Simulation summary

Formula & Symmetry & Method & Result \\
\hline
YZrAg & Cmcm & r2SCAN meta-GGA & permittivity at 633 nm (ε1) -3.3; permittivity at 633 nm (ε2) 20 \\
Ti2PtC & R-3m & r2SCAN meta-GGA & reflectance (450 nm) 49 %; reflectance (550 nm) 45 %; reflectance (633 nm) 41 %; reflectance (650 nm) 42 % \\
La5Sn13 & Immm & r2SCAN meta-GGA & volume 29 Å³/atom \\
ordered Ba0.25Sr0.75Pt2 & R3m & r2SCAN meta-GGA & shear modulus 51.7 GPa; Young's modulus 136 GPa; Poisson ratio 0.32; density 13.4 g/cm³; hydrostatic bulk modulus 126 GPa; universal anisotropy index 0.14 \\
Y2Pd2Pt4B & I4/mmm & r2SCAN meta-GGA & mean interband ε2 from 800 to 2500 nm 31 \\
MgNbZn6 & P4/mmm & r2SCAN meta-GGA & electrons per atom (filled shells, Nb 4d) 5.4; band centre from the Fermi level (filled shells, Nb 4d) -1.76 eV; electrons per atom (filled shells, Zn 3d) 10; band centre from the Fermi level (filled shells, Zn 3d) -7.39 eV \\
Na2ZnS2 & P21/c & r2SCAN meta-GGA & nearest neighbours (Zn–S) 2.27 Å; nearest neighbours (Na–S) 2.79 Å \\
YNiGa2Al4 & P4/mmm & r2SCAN meta-GGA & interband ε2 (3 eV) 21; interband ε2 (5 eV) 8.9 \\